{"formula": "luzonite-type AlGa₃As₄", "case": "O incorporated on the As sublattice (OAs), ordered phase of the alloy", "xc": "r2SCAN", "Bader charge of the O atom (defect charge +1) [e]": -1.47, "Bader charge of the O atom (defect charge -1) [e]": -1.52}